First-principles data

Crystal & Space group & Method & Result \\
\hline
CaGeAs & P4/nmm & r2SCAN & absorption of a small sphere in water (400 to 700 nm) 19 μm²/μm³; absorption of a small sphere in water (700 to 1350 nm) 11 μm²/μm³ \\
Li5Ca7Sn11 & Cmcm & r2SCAN & absorption of a small sphere in water (400 to 700 nm) 13 μm²/μm³; absorption of a small sphere in water (700 to 1350 nm) 7.3 μm²/μm³ \\
Mg2In3Sn2 & P-1 & r2SCAN & energy of formation 0.0 eV/atom \\
ZnSnP2O7 & P-1 & r2SCAN & energy of formation -2.1 eV/atom \\
SnVF4 & C2/c & r2SCAN+U & sizes of spin moments (with spin-orbit coupling, V) 2.25 μB \\
Ti6Pt5Ga & C2/m & r2SCAN & field gradient Vzz (Ga) -7.30 ×10²¹ V/m²; field gradient's asymmetry (Ga) 0.07; quadrupole coupling size (Ga) 30.2 MHz; highest NQR line (Ga) 15.1 MHz \\
C5H12ClN & P2_1/c & r2SCAN+rVV10 shifted to the HSE06 gap & refractive index at 589 nm (at 8° from a) 1.62; refractive index at 589 nm (nearly perpendicular to the ab plane) 1.65; refractive index at 589 nm (along b) 1.74 \\
ScTi3Pd12 & P4/mmm & r2SCAN & reflectance (450 nm) 59 %; reflectance (550 nm) 65 %; reflectance (633 nm) 67 %; reflectance (650 nm) 67 % \\